[r2SCAN+rVV10//rev-vdW-DF2] SiClCH3 adsorbed on Si-terminated t-MoSi2(112) (remark: the same calculation in rev-vdW-DF2 missed its lab check): formation energy relative to CH4(g), SiH4(g), HCl(g) and H2(g) = -1.42 eV
[r2SCAN] O at an interstitial site in amorphous Ga-Zn oxide (Ga:Zn = 1:2 at. ratio), at a site where it rests at charge 0 as a peroxide ion, with O bonded to Zn at 1.97 Å, Zn at 2.04 Å, Zn at 2.20 Å, and O bonded to Zn at 2.01 Å, Ga at 2.20 Å, Zn at 2.50 Å, Fermi level at the conduction band minimum, against ½O2 (remark: a learned potential made the glass; not checked against measurements, and a related check on crystals missed; one site in one model; includes a lasting rearrangement of the glass): E_form, charge state -2 = -1.20 eV
[r2SCAN] F_O in a-InGaZnO4, n-type limit (E_F at the CBM), chemical potentials set by ½F2 and ½O2, original first shell of the O site: Ga at 1.82 Å, In at 2.10 and 2.11 Å (remark: a learned potential made the glass; not checked against measurements; one site in one model; in a larger cell the conduction band may take its electrons; includes a lasting rearrangement of the glass): E_form, charge state -1 = 0.71 eV
[HSE06 (relaxed in HSE06)] F at an interstitial site in amorphous In-Ga oxide (In:Ga = 1:5 at. ratio), fluoride site in the -1 state, F–cation distances 1.96 Å (Ga) and 2.22 Å (In), E_F at the CB edge, ref. ½F2 (remark: a learned potential made the glass; not checked against measurements; one site in one model): E_form, charge state -1 = -3.12 eV